Relaxed structures from a DFT study of these cases:
- a 2-atom Mg cluster on monolayer 1T-PtSe2
- a single Mg adatom on monolayer 1T-PtSe2
- a 3-atom Mg cluster on monolayer 1T-PtSe2
- a 4-atom Mg cluster on monolayer 1T-PtSe2
- a 5-atom Mg cluster on monolayer 1T-PtSe2
- a 6-atom Mg cluster on monolayer 1T-PtSe2

They can include metastable forms and reference structures, such as a clean host or a free molecule. Learned potentials proposed many of the starting structures, and made any amorphous part.

A slab (Mg3Pt16Se32), relaxed in r2SCAN+rVV10:
51
Lattice="14.7368 0 0 7.3684 12.7624 0 0 0 21.2" pbc="T T F"
Se 3.706 2.14 1.892
Se 7.348 2.126 1.932
Se 5.516 5.301 1.932
Se 16.616 5.253 1.926
Se 18.431 8.515 1.949
Se 16.589 11.704 1.949
Se 12.856 11.762 1.926
Se 11.068 2.146 2.009
Se 14.837 2.051 1.961
Se 7.393 8.512 2.01
Se 14.72 8.499 1.967
Se 20.277 11.707 2.001
Se 9.194 11.823 1.962
Se 9.295 5.367 2.118
Se 12.787 5.367 2.109
Se 11.042 8.39 2.11
Pt 7.361 0.006 3.26
Pt 11.051 0 3.309
Pt 3.68 0.073 3.286
Pt 1.903 3.15 3.286
Pt 5.518 3.186 3.268
Pt 9.199 3.175 3.322
Pt 12.897 3.182 3.318
Pt 3.686 6.372 3.261
Pt 7.35 6.379 3.322
Pt 14.744 6.395 3.295
Pt 5.525 9.571 3.31
Pt 9.205 9.578 3.319
Pt 12.911 9.571 3.296
Pt 16.584 9.574 3.274
Pt 22.103 12.761 3.361
Pt 11.042 6.375 3.582
Se 9.184 1.04 4.614
Se 5.54 1.079 4.61
Se 7.346 4.241 4.64
Se 3.704 4.258 4.61
Se 5.493 7.433 4.614
Se 16.599 7.439 4.585
Se 18.41 10.629 4.618
Se 14.742 10.656 4.585
Se 1.863 1.076 4.661
Se 12.889 1.065 4.651
Se 14.751 4.253 4.658
Se 7.367 10.63 4.651
Se 11.059 10.648 4.659
Se 12.984 7.496 4.849
Se 10.967 4.159 4.9
Se 9.085 7.417 4.901
Mg 12.946 5.3 6.276
Mg 11.063 8.562 6.275
Mg 9.868 5.697 6.693

A slab (Mg3Pt16Se32), relaxed in r2SCAN+rVV10:
51
Lattice="14.7368 0 0 7.3684 12.7624 0 0 0 21.2" pbc="T T F"
Se 5.485 5.395 1.945
Se 18.443 8.521 1.925
Se 16.625 11.624 1.945
Se 7.358 2.121 1.966
Se 11.054 2.117 1.95
Se 14.751 2.125 1.982
Se 9.202 5.324 1.95
Se 12.909 5.326 1.98
Se 16.575 5.428 1.968
Se 14.83 8.45 1.968
Se 7.321 8.506 1.953
Se 11.058 8.521 1.981
Se 20.238 11.658 1.953
Se 3.682 2.019 2.095
Se 9.3 11.751 2.099
Se 12.8 11.751 2.095
Pt 7.379 0.01 3.294
Pt 14.724 0.006 3.309
Pt 5.541 3.195 3.295
Pt 9.215 3.193 3.275
Pt 12.89 3.189 3.288
Pt 16.571 3.203 3.298
Pt 7.356 6.389 3.284
Pt 11.049 6.378 3.288
Pt 14.735 6.38 3.347
Pt 18.411 6.441 3.316
Pt 16.625 9.534 3.317
Pt 9.21 9.557 3.308
Pt 12.901 9.558 3.297
Pt 20.242 9.559 3.31
Pt 18.422 12.748 3.284
Pt 3.682 -0.001 3.562
Se 9.226 1.061 4.593
Se 12.873 1.061 4.608
Se 14.728 4.248 4.63
Se 7.375 4.269 4.593
Se 11.049 4.252 4.608
Se 5.531 7.449 4.644
Se 9.198 7.427 4.608
Se 12.885 7.44 4.629
Se 18.427 10.637 4.644
Se 3.684 4.233 4.675
Se 16.583 7.447 4.678
Se 7.387 10.646 4.672
Se 14.718 10.646 4.675
Se 5.625 1.12 4.841
Se 1.731 1.099 4.853
Se 11.028 10.521 4.852
Mg 3.687 2.027 6.324
Mg 12.806 11.754 6.327
Mg 9.445 11.833 6.424

A slab (Mg3Pt16Se32), relaxed in r2SCAN+rVV10:
51
Lattice="14.7368 0 0 7.3684 12.7624 0 0 0 21.2" pbc="T T F"
Se 15.001 1.947 1.81
Se 3.72 2.121 1.934
Se 9.21 11.713 1.937
Se 7.4 2.141 2.003
Se 5.531 5.331 2.005
Se 16.565 5.308 1.988
Se 7.353 8.498 2.012
Se 11.058 8.479 1.995
Se 14.737 8.506 1.979
Se 18.419 8.512 1.994
Se 12.923 11.686 1.955
Se 16.588 11.709 1.988
Se 20.262 11.711 2.013
Se 11.046 2.185 2.088
Se 9.198 5.327 2.075
Se 12.839 5.296 2.078
Pt 3.691 -0.001 3.26
Pt 7.376 0 3.308
Pt 11.034 0.013 3.338
Pt 1.89 3.145 3.276
Pt 12.986 3.141 3.268
Pt 5.515 3.18 3.306
Pt 14.717 6.396 3.319
Pt 18.405 6.379 3.316
Pt 9.216 9.588 3.293
Pt 12.902 9.566 3.303
Pt 16.576 9.576 3.308
Pt 20.253 9.582 3.331
Pt 7.416 12.738 3.313
Pt 9.174 3.2 3.41
Pt 7.336 6.4 3.364
Pt 11.026 6.418 3.403
Se 1.883 1.044 4.615
Se 5.514 1.049 4.607
Se 12.944 1.026 4.643
Se 3.681 4.247 4.637
Se 14.805 4.226 4.622
Se 16.57 7.452 4.631
Se 11.055 10.65 4.597
Se 14.732 10.639 4.626
Se 18.406 10.639 4.646
Se 9.19 1.047 4.682
Se 7.307 4.281 4.726
Se 5.485 7.46 4.665
Se 9.157 7.471 4.735
Se 12.903 7.47 4.67
Se 7.378 10.626 4.653
Se 10.787 4.422 4.905
Mg 12.834 3.24 6.092
Mg 8.915 5.481 6.539
Mg 10.957 4.295 8.237

A slab (Mg3Pt16Se32), relaxed in r2SCAN+rVV10:
51
Lattice="14.7368 0 0 7.3684 12.7624 0 0 0 21.2" pbc="T T F"
Se 7.367 2.126 1.922
Se 3.724 2.132 1.956
Se 11.014 2.131 1.954
Se 14.737 2.143 1.99
Se 5.543 5.281 1.955
Se 9.195 5.282 1.954
Se 7.369 8.504 1.955
Se 11.066 8.501 1.99
Se 18.407 8.501 1.991
Se 9.214 11.701 1.956
Se 12.919 11.731 1.956
Se 16.555 11.732 1.955
Se 20.259 11.701 1.955
Se 12.983 5.369 2.11
Se 16.491 5.369 2.112
Se 14.737 8.406 2.112
Pt 3.694 0.006 3.281
Pt 7.369 0.035 3.291
Pt 11.043 0.006 3.28
Pt 1.84 3.177 3.322
Pt 5.557 3.173 3.291
Pt 9.181 3.173 3.289
Pt 12.897 3.177 3.32
Pt 3.695 6.39 3.322
Pt 7.369 6.37 3.28
Pt 11.042 6.39 3.32
Pt 5.531 9.574 3.286
Pt 9.206 9.574 3.286
Pt 12.882 9.576 3.322
Pt 16.592 9.576 3.322
Pt 7.368 12.757 3.286
Pt 14.736 6.381 3.569
Se 1.852 1.042 4.613
Se 12.884 1.042 4.613
Se 5.527 1.064 4.628
Se 9.211 1.065 4.626
Se 7.369 4.254 4.626
Se 5.551 7.447 4.612
Se 9.187 7.446 4.613
Se 7.368 10.635 4.607
Se 11.039 10.655 4.613
Se 18.435 10.655 4.612
Se 3.665 4.266 4.689
Se 11.072 4.266 4.687
Se 14.737 10.613 4.689
Se 14.734 4.143 4.836
Se 12.797 7.497 4.836
Se 16.675 7.5 4.838
Mg 16.414 5.412 6.449
Mg 14.737 8.322 6.446
Mg 13.068 5.418 6.452

A slab (Mg3Pt16Se32), relaxed in r2SCAN+rVV10:
51
Lattice="14.7368 0 0 7.3684 12.7624 0 0 0 21.2" pbc="T T F"
Se 7.327 8.509 1.948
Se 18.423 8.51 1.92
Se 20.243 11.662 1.948
Se 7.351 2.117 1.998
Se 11.052 2.122 1.954
Se 14.753 2.123 1.988
Se 5.503 5.35 1.955
Se 9.206 5.319 1.954
Se 12.9 5.321 1.954
Se 16.603 5.351 1.956
Se 11.057 8.524 1.988
Se 14.778 8.512 1.955
Se 16.595 11.663 1.955
Se 3.685 2.025 2.117
Se 9.301 11.751 2.108
Se 12.807 11.751 2.117
Pt 7.378 0.008 3.328
Pt 14.726 0.008 3.314
Pt 5.538 3.195 3.328
Pt 9.215 3.193 3.286
Pt 12.89 3.194 3.283
Pt 16.565 3.195 3.325
Pt 7.359 6.386 3.279
Pt 11.053 6.375 3.283
Pt 14.747 6.387 3.281
Pt 18.422 6.419 3.29
Pt 9.212 9.558 3.314
Pt 12.892 9.558 3.325
Pt 16.613 9.554 3.29
Pt 20.236 9.556 3.288
Pt 18.421 12.751 3.28
Pt 11.051 12.761 3.572
Se 9.236 1.066 4.614
Se 12.872 1.065 4.608
Se 7.383 4.276 4.614
Se 11.053 4.254 4.606
Se 14.721 4.275 4.612
Se 5.528 7.448 4.626
Se 9.2 7.424 4.608
Se 12.905 7.42 4.612
Se 16.581 7.446 4.628
Se 18.425 10.635 4.626
Se 3.683 4.239 4.691
Se 7.389 10.648 4.678
Se 14.723 10.642 4.691
Se 1.739 1.112 4.839
Se 11.043 10.521 4.839
Se 5.617 1.116 4.856
Mg 3.675 2.002 6.415
Mg 12.78 11.754 6.416
Mg 9.427 11.824 6.491

A slab (Mg3Pt16Se32), relaxed in r2SCAN+rVV10:
51
Lattice="14.7368 0 0 7.3684 12.7624 0 0 0 21.2" pbc="T T F"
Se 15.05 1.946 1.758
Se 3.708 2.12 1.932
Se 9.229 11.68 1.933
Se 7.402 2.145 2.014
Se 5.537 5.335 2.013
Se 16.566 5.314 1.984
Se 7.358 8.491 2.013
Se 11.056 8.472 2.014
Se 14.733 8.501 1.987
Se 18.415 8.511 1.987
Se 12.929 11.678 1.956
Se 16.583 11.705 1.987
Se 20.259 11.711 1.983
Se 11.027 2.194 2.08
Se 9.197 5.325 2.102
Se 12.824 5.306 2.08
Pt 12.982 3.14 3.23
Pt 11.034 0.013 3.322
Pt 1.89 3.151 3.269
Pt 5.513 3.18 3.309
Pt 14.717 6.39 3.323
Pt 18.405 6.383 3.316
Pt 9.213 9.589 3.308
Pt 12.901 9.566 3.315
Pt 16.575 9.574 3.309
Pt 20.253 9.585 3.317
Pt 7.427 12.741 3.27
Pt 11.065 12.755 3.255
Pt 14.745 12.761 3.313
Pt 9.171 3.201 3.435
Pt 7.335 6.401 3.383
Pt 11.024 6.411 3.434
Se 1.879 1.042 4.597
Se 5.511 1.048 4.611
Se 12.957 1.036 4.598
Se 14.793 4.215 4.599
Se 3.677 4.251 4.642
Se 16.571 7.451 4.636
Se 7.368 10.642 4.641
Se 14.735 10.637 4.635
Se 18.411 10.64 4.636
Se 11.059 10.656 4.612
Se 9.197 1.037 4.686
Se 5.477 7.473 4.668
Se 12.911 7.469 4.687
Se 7.299 4.284 4.753
Se 9.15 7.492 4.752
Se 10.774 4.415 4.946
Mg 12.835 3.225 6.081
Mg 8.896 5.502 6.562
Mg 10.967 4.302 8.217

A slab (Mg3Pt16Se32), relaxed in r2SCAN+rVV10:
51
Lattice="14.7368 0 0 7.3684 12.7624 0 0 0 21.2" pbc="T T F"
Se 7.646 1.966 1.694
Se 14.458 1.966 1.693
Se 18.421 8.829 1.694
Se 11.052 2.169 1.832
Se 16.542 11.678 1.833
Se 20.299 11.677 1.832
Se 9.176 5.336 1.943
Se 12.93 5.336 1.943
Se 7.367 8.469 1.943
Se 11.054 8.509 1.901
Se 14.739 8.469 1.945
Se 9.244 11.72 1.943
Se 12.862 11.721 1.945
Se 3.684 2.236 2.22
Se 5.433 5.264 2.219
Se 16.673 5.263 2.221
Pt 11.053 0 3.092
Pt 9.258 3.166 3.197
Pt 12.847 3.166 3.196
Pt 11.053 6.387 3.24
Pt 9.215 9.569 3.24
Pt 12.891 9.57 3.24
Pt 16.577 9.625 3.198
Pt 20.266 9.625 3.198
Pt 14.782 12.734 3.198
Pt 22.06 12.733 3.196
Pt 7.383 6.39 3.344
Pt 14.723 6.389 3.346
Pt 11.053 12.747 3.345
Pt 5.571 3.166 3.507
Pt 16.533 3.164 3.508
Pt 18.422 6.433 3.508
Se 9.264 1.033 4.48
Se 12.842 1.033 4.479
Se 18.422 10.697 4.48
Se 11.053 4.267 4.584
Se 9.25 7.467 4.585
Se 12.855 7.468 4.586
Se 7.38 10.629 4.584
Se 11.053 10.59 4.586
Se 14.726 10.629 4.586
Se 1.74 0.952 4.696
Se 5.627 0.953 4.698
Se 7.514 4.223 4.697
Se 14.589 4.221 4.697
Se 5.572 7.587 4.697
Se 16.534 7.588 4.699
Mg 3.685 2.535 5.336
Mg 5.171 5.113 5.336
Mg 16.934 5.112 5.333
Se 3.683 4.253 7.142

A slab (Mg3Pt16Se32), relaxed in PBEsol:
51
Lattice="14.8016 0 0 7.4008 12.8186 0 0 0 21.2933" pbc="T T F"
Se 3.738 2.142 2.009
Se 7.401 2.137 1.981
Se 11.063 2.142 2.008
Se 14.802 2.151 2.031
Se 5.564 5.306 2.008
Se 9.237 5.306 2.007
Se 7.4 8.54 2
Se 11.114 8.539 2.031
Se 18.489 8.538 2.031
Se 9.257 11.754 2
Se 12.975 11.78 2.009
Se 16.628 11.78 2.008
Se 20.347 11.753 2
Se 13.042 5.393 2.148
Se 16.562 5.393 2.148
Se 14.802 8.442 2.148
Pt 3.71 0.005 3.301
Pt 7.401 0.029 3.319
Pt 11.092 0.005 3.3
Pt 1.849 3.194 3.335
Pt 5.575 3.19 3.319
Pt 9.226 3.19 3.319
Pt 12.953 3.194 3.334
Pt 3.709 6.415 3.335
Pt 7.401 6.399 3.3
Pt 11.093 6.415 3.334
Pt 5.554 9.616 3.3
Pt 9.247 9.616 3.299
Pt 12.942 9.618 3.335
Pt 16.661 9.618 3.335
Pt 7.401 12.814 3.299
Pt 14.802 6.409 3.588
Se 1.857 1.049 4.598
Se 12.944 1.049 4.597
Se 5.549 1.068 4.622
Se 9.253 1.068 4.621
Se 7.401 4.275 4.621
Se 5.571 7.48 4.597
Se 9.231 7.48 4.597
Se 7.401 10.682 4.591
Se 11.088 10.698 4.597
Se 18.514 10.698 4.597
Se 3.68 4.285 4.667
Se 11.122 4.285 4.665
Se 14.802 10.659 4.667
Se 14.801 4.162 4.791
Se 12.855 7.532 4.791
Se 16.748 7.532 4.792
Mg 13.162 5.463 6.497
Mg 16.442 5.462 6.495
Mg 14.801 8.308 6.492

A slab (Mg3Pt16Se32), relaxed in rev-vdW-DF2:
51
Lattice="14.8747 0 0 7.4374 12.8819 0 0 0 21.3984" pbc="T T F"
Se 7.438 2.147 1.947
Se 3.754 2.149 1.986
Se 11.122 2.15 1.986
Se 14.874 2.162 2.026
Se 5.593 5.336 1.985
Se 9.283 5.337 1.986
Se 7.438 8.587 1.992
Se 11.169 8.58 2.026
Se 18.58 8.58 2.025
Se 9.298 11.809 1.99
Se 13.035 11.837 1.986
Se 16.714 11.837 1.985
Se 20.452 11.809 1.991
Se 13.099 5.416 2.134
Se 16.651 5.415 2.134
Se 14.875 8.492 2.134
Pt 3.727 0.005 3.314
Pt 7.437 0.032 3.319
Pt 11.148 0.005 3.313
Pt 5.606 3.205 3.32
Pt 9.27 3.205 3.32
Pt 7.437 6.431 3.314
Pt 5.581 9.663 3.325
Pt 9.293 9.665 3.325
Pt 7.438 12.877 3.325
Pt 1.859 3.21 3.356
Pt 13.015 3.21 3.357
Pt 3.728 6.446 3.357
Pt 11.147 6.446 3.357
Pt 13.006 9.666 3.357
Pt 16.743 9.667 3.357
Pt 14.874 6.441 3.587
Se 13.004 1.054 4.649
Se 9.274 7.514 4.65
Se 7.437 10.735 4.647
Se 1.871 1.055 4.651
Se 5.58 1.075 4.657
Se 9.296 1.074 4.657
Se 3.71 4.299 4.712
Se 7.437 4.293 4.657
Se 11.165 4.299 4.713
Se 5.6 7.514 4.65
Se 14.875 10.725 4.712
Se 11.146 10.754 4.651
Se 18.604 10.755 4.651
Se 14.874 4.195 4.848
Se 12.93 7.564 4.849
Se 16.819 7.563 4.848
Mg 13.17 5.457 6.559
Mg 16.587 5.452 6.553
Mg 14.875 8.421 6.551

A slab (Mg3Pt16Se32), relaxed in PBEsol:
51
Lattice="14.8016 0 0 7.4008 12.8186 0 0 0 21.2933" pbc="T T F"
Se 15.094 1.968 1.839
Se 3.711 2.127 1.975
Se 16.641 5.335 2.036
Se 14.8 8.537 2.024
Se 18.501 8.547 2.029
Se 9.265 11.746 1.975
Se 12.983 11.732 1.992
Se 16.658 11.756 2.024
Se 20.352 11.762 2.035
Se 7.435 2.155 2.053
Se 11.072 2.205 2.125
Se 9.238 5.348 2.145
Se 12.878 5.332 2.125
Se 5.564 5.361 2.056
Se 7.39 8.524 2.056
Se 11.103 8.507 2.053
Pt 13.034 3.157 3.25
Pt 11.083 0.012 3.338
Pt 1.9 3.167 3.304
Pt 5.539 3.194 3.317
Pt 14.782 6.419 3.338
Pt 18.489 6.411 3.333
Pt 9.255 9.63 3.317
Pt 12.958 9.608 3.32
Pt 16.649 9.616 3.317
Pt 20.344 9.624 3.333
Pt 7.458 12.795 3.304
Pt 11.113 12.812 3.266
Pt 14.81 12.816 3.319
Pt 7.37 6.427 3.403
Pt 9.208 3.214 3.453
Pt 11.072 6.442 3.453
Se 1.894 1.042 4.596
Se 13.01 1.043 4.585
Se 5.538 1.052 4.588
Se 14.853 4.235 4.586
Se 3.704 4.271 4.629
Se 16.645 7.486 4.62
Se 7.404 10.68 4.629
Se 11.109 10.701 4.588
Se 14.8 10.683 4.611
Se 18.491 10.684 4.619
Se 9.235 1.036 4.666
Se 7.332 4.301 4.734
Se 5.504 7.505 4.656
Se 9.193 7.524 4.734
Se 12.971 7.507 4.666
Se 10.829 4.43 4.921
Mg 12.891 3.239 6.082
Mg 8.938 5.522 6.548
Mg 11.014 4.323 8.206

A slab (Mg3Pt16Se32), relaxed in rev-vdW-DF2:
51
Lattice="14.8747 0 0 7.4374 12.8819 0 0 0 21.3984" pbc="T T F"
Se 15.175 1.975 1.811
Se 3.731 2.134 1.955
Se 7.474 2.162 2.039
Se 5.59 5.391 2.042
Se 16.722 5.361 2.018
Se 11.159 8.547 2.039
Se 7.426 8.565 2.041
Se 14.872 8.581 2.011
Se 18.59 8.588 2.016
Se 9.315 11.802 1.955
Se 13.051 11.79 1.98
Se 16.737 11.815 2.011
Se 20.452 11.823 2.018
Se 11.13 2.212 2.11
Se 9.282 5.376 2.134
Se 12.946 5.357 2.11
Pt 1.91 3.18 3.313
Pt 5.564 3.209 3.328
Pt 13.095 3.175 3.27
Pt 9.299 9.68 3.331
Pt 13.021 9.656 3.338
Pt 16.73 9.664 3.334
Pt 20.444 9.674 3.347
Pt 7.499 12.859 3.311
Pt 11.17 12.874 3.283
Pt 14.883 12.879 3.343
Pt 11.136 0.011 3.355
Pt 18.578 6.442 3.35
Pt 7.404 6.46 3.421
Pt 14.855 6.452 3.356
Pt 9.254 3.23 3.467
Pt 11.127 6.472 3.469
Se 1.904 1.047 4.638
Se 13.077 1.045 4.634
Se 5.564 1.061 4.639
Se 14.928 4.255 4.635
Se 11.162 10.754 4.639
Se 9.282 1.045 4.718
Se 3.721 4.29 4.676
Se 5.528 7.545 4.703
Se 13.033 7.544 4.717
Se 16.727 7.524 4.67
Se 7.439 10.737 4.676
Se 14.873 10.734 4.664
Se 18.583 10.736 4.669
Se 7.365 4.321 4.784
Se 9.237 7.563 4.785
Se 10.883 4.451 4.972
Mg 12.955 3.253 6.138
Mg 8.986 5.546 6.609
Mg 11.072 4.341 8.287

A slab (Mg4Pt16Se32, net moment 2 μB), relaxed in r2SCAN+rVV10:
52
Lattice="14.7368 0 0 7.3684 12.7624 0 0 0 21.2" pbc="T T F"
Se 16.246 11.507 1.718
Se 14.72 8.468 1.902
Se 12.852 11.704 1.902
Se 3.688 2.092 1.984
Se 7.388 2.118 1.964
Se 5.527 5.318 1.97
Se 9.218 5.308 2.009
Se 12.864 5.341 1.995
Se 16.551 5.339 1.984
Se 7.363 8.519 2.009
Se 11.012 8.485 1.957
Se 18.424 8.53 1.964
Se 9.216 11.661 1.995
Se 11.144 2.111 2.111
Se 14.744 2.131 2.117
Se 20.295 11.786 2.111
Pt 16.511 9.546 3.242
Pt 12.876 9.561 3.234
Pt 14.68 12.717 3.242
Pt 18.347 12.719 3.249
Pt 5.537 3.18 3.287
Pt 9.219 3.183 3.332
Pt 7.36 6.376 3.313
Pt 11.04 6.405 3.33
Pt 14.713 6.413 3.306
Pt 18.417 6.396 3.287
Pt 9.225 9.55 3.329
Pt 20.261 9.582 3.332
Pt 11.069 12.726 3.306
Pt 0.042 0.033 3.441
Pt 1.881 3.213 3.351
Pt 12.944 3.211 3.441
Se 9.132 1.014 4.594
Se 5.532 1.058 4.627
Se 7.354 4.247 4.626
Se 3.726 4.278 4.617
Se 5.513 7.436 4.626
Se 12.887 7.469 4.63
Se 16.577 7.453 4.627
Se 11.07 10.617 4.63
Se 14.688 10.607 4.557
Se 18.339 10.592 4.593
Se 11.035 4.305 4.724
Se 9.194 7.436 4.663
Se 7.404 10.595 4.724
Se 1.981 1.055 4.755
Se 14.799 4.379 4.755
Se 13.287 1.289 5.168
Mg 11.156 0.06 5.94
Mg 12.914 3.681 6.441
Mg 7.805 12.533 6.442
Mg 13.12 1.192 8.013

A slab (Mg4Pt16Se32, net moment 2 μB), relaxed in r2SCAN+rVV10:
52
Lattice="14.7368 0 0 7.3684 12.7624 0 0 0 21.2" pbc="T T F"
Se 9.202 5.432 1.943
Se 7.366 8.507 1.939
Se 11.078 8.502 1.942
Se 20.357 11.635 1.944
Se 9.218 11.724 1.942
Se 3.688 2.11 1.996
Se 7.387 2.107 2.044
Se 11.021 2.108 2.04
Se 14.755 2.091 1.977
Se 16.57 5.313 1.989
Se 5.536 5.358 1.983
Se 12.872 5.353 1.977
Se 14.724 8.52 1.996
Se 18.46 8.496 1.983
Se 12.858 11.678 1.989
Se 16.571 11.724 2.044
Pt 1.842 3.182 3.316
Pt 5.516 3.198 3.322
Pt 9.204 3.203 3.33
Pt 12.9 3.194 3.3
Pt 7.372 6.43 3.317
Pt 11.041 6.43 3.308
Pt 14.729 6.385 3.316
Pt 18.417 6.379 3.317
Pt 5.57 9.551 3.316
Pt 9.213 9.573 3.267
Pt 12.862 9.563 3.321
Pt 16.58 9.559 3.323
Pt 7.405 12.728 3.308
Pt 11.029 12.739 3.321
Pt 18.428 12.75 3.331
Pt 7.374 0.003 3.365
Se 14.729 4.249 4.616
Se 3.675 4.259 4.64
Se 16.579 7.434 4.641
Se 9.21 7.475 4.64
Se 7.394 10.62 4.64
Se 11.021 10.617 4.638
Se 5.476 1.042 4.703
Se 12.948 1.024 4.669
Se 1.842 1.06 4.656
Se 7.342 4.315 4.676
Se 11.045 4.32 4.668
Se 5.52 7.441 4.659
Se 12.892 7.446 4.656
Se 14.692 10.602 4.704
Se 18.461 10.582 4.677
Se 9.187 1.048 4.935
Mg 9.191 3.427 6.28
Mg 14.507 12.63 6.346
Mg 18.618 12.626 6.28
Mg 9.226 1.071 8.001

A slab (Mg4Pt16Se32), relaxed in r2SCAN+rVV10:
52
Lattice="14.7368 0 0 7.3684 12.7624 0 0 0 21.2" pbc="T T F"
Se 14.738 8.546 1.903
Se 12.928 11.681 1.903
Se 16.574 11.696 1.921
Se 3.718 2.062 1.986
Se 7.376 2.141 1.987
Se 11.041 2.084 2.018
Se 14.731 2.123 2.001
Se 5.519 5.314 2.008
Se 9.216 5.316 2.024
Se 12.912 5.383 2.001
Se 16.539 5.379 1.986
Se 7.37 8.515 2.024
Se 11.042 8.502 1.987
Se 18.437 8.508 1.987
Se 9.275 11.68 2.001
Se 20.22 11.711 2.019
Pt 14.738 0.021 3.301
Pt 5.544 3.163 3.321
Pt 9.197 3.167 3.338
Pt 12.913 3.182 3.3
Pt 16.569 3.184 3.266
Pt 7.364 6.379 3.341
Pt 11.059 6.415 3.341
Pt 18.405 6.41 3.321
Pt 14.729 6.452 3.324
Pt 9.243 9.56 3.342
Pt 12.902 9.576 3.273
Pt 16.575 9.578 3.272
Pt 20.236 9.572 3.338
Pt 11.11 12.72 3.324
Pt 18.369 12.732 3.345
Pt 14.74 12.756 3.272
Se 5.562 1.034 4.641
Se 3.672 4.247 4.618
Se 16.572 7.49 4.641
Se 14.737 10.636 4.583
Se 9.168 1.04 4.657
Se 7.364 4.248 4.663
Se 11.057 4.254 4.657
Se 5.519 7.444 4.663
Se 9.204 7.441 4.677
Se 12.895 7.495 4.653
Se 7.37 10.639 4.658
Se 11.097 10.611 4.654
Se 18.379 10.61 4.658
Se 1.888 1.019 4.802
Se 12.83 1.027 4.827
Se 14.721 4.316 4.802
Mg 1.888 3.216 6.294
Mg 12.817 3.217 6.326
Mg 7.353 12.682 6.326
Mg 14.744 2.131 8.327

A slab (Mg4Pt16Se32), relaxed in r2SCAN+rVV10:
52
Lattice="14.7368 0 0 7.3684 12.7624 0 0 0 21.2" pbc="T T F"
Se 7.375 2.132 1.901
Se 11.041 2.181 1.885
Se 5.558 5.281 1.945
Se 9.251 5.281 1.885
Se 16.563 11.745 1.945
Se 3.653 2.129 2.019
Se 14.767 2.14 2.001
Se 12.892 5.316 1.962
Se 7.34 8.534 1.992
Se 11.077 8.529 2.002
Se 9.216 11.7 1.991
Se 12.88 11.671 2.019
Se 20.269 11.661 1.991
Se 16.586 5.354 2.083
Se 14.773 8.496 2.083
Se 18.384 8.487 2.079
Pt 11.047 0.029 3.248
Pt 9.208 3.189 3.236
Pt 7.39 6.362 3.247
Pt 7.366 0.018 3.289
Pt 14.734 -0.001 3.309
Pt 5.541 3.18 3.29
Pt 12.874 3.189 3.272
Pt 11.041 6.364 3.272
Pt 9.208 9.57 3.313
Pt 11.048 12.76 3.338
Pt 1.841 3.186 3.376
Pt 3.715 6.363 3.389
Pt 14.726 6.375 3.399
Pt 5.528 9.572 3.366
Pt 12.89 9.573 3.376
Pt 16.579 9.608 3.389
Se 5.542 1.072 4.632
Se 9.213 1.093 4.573
Se 12.869 1.072 4.595
Se 7.395 4.242 4.574
Se 11.025 4.239 4.581
Se 9.204 7.416 4.596
Se 7.382 10.645 4.648
Se 1.83 1.046 4.663
Se 3.709 4.227 4.731
Se 14.706 4.228 4.722
Se 5.563 7.433 4.715
Se 12.857 7.43 4.722
Se 11.032 10.635 4.664
Se 14.726 10.671 4.731
Se 18.429 10.673 4.715
Se 16.576 7.443 4.872
Mg 16.575 5.188 6.36
Mg 14.622 8.572 6.361
Mg 18.574 8.598 6.356
Mg 16.617 7.466 8.305

A slab (Mg4Pt16Se32, net moment 0.5 μB), relaxed in r2SCAN+rVV10:
52
Lattice="14.7368 0 0 7.3684 12.7624 0 0 0 21.2" pbc="T T F"
Se 3.672 2.12 1.934
Se 7.381 2.122 1.933
Se 5.528 5.331 1.933
Se 9.138 5.276 1.942
Se 16.659 5.272 1.938
Se 12.895 11.791 1.938
Se 11.044 2.127 2.002
Se 14.747 2.126 2.002
Se 12.893 5.339 2.045
Se 7.364 8.501 2.003
Se 11.07 8.496 2.045
Se 14.716 8.496 2.043
Se 18.425 8.501 2.002
Se 9.215 11.708 2.002
Se 16.574 11.706 2.002
Se 20.263 11.699 2.009
Pt 0.003 0.001 3.332
Pt 3.695 0.036 3.305
Pt 7.358 0.036 3.304
Pt 11.05 0.001 3.331
Pt 1.879 3.182 3.305
Pt 5.526 3.191 3.257
Pt 9.175 3.183 3.304
Pt 12.895 3.183 3.345
Pt 3.71 6.354 3.304
Pt 7.344 6.355 3.305
Pt 11.028 6.367 3.33
Pt 14.761 6.366 3.325
Pt 5.526 9.569 3.332
Pt 9.204 9.575 3.345
Pt 12.894 9.601 3.325
Pt 16.583 9.574 3.344
Se 5.527 1.096 4.622
Se 3.713 4.238 4.622
Se 7.341 4.238 4.622
Se 1.851 1.069 4.654
Se 9.202 1.069 4.653
Se 12.895 1.054 4.656
Se 11.001 4.226 4.681
Se 14.789 4.226 4.678
Se 5.526 7.434 4.653
Se 9.161 7.415 4.682
Se 16.628 7.413 4.677
Se 7.36 10.64 4.656
Se 18.427 10.639 4.654
Se 11.054 10.694 4.678
Se 14.734 10.694 4.677
Se 12.89 7.442 4.902
Mg 10.901 6.293 6.35
Mg 14.882 6.296 6.343
Mg 12.893 9.741 6.343
Mg 12.893 7.444 8.157
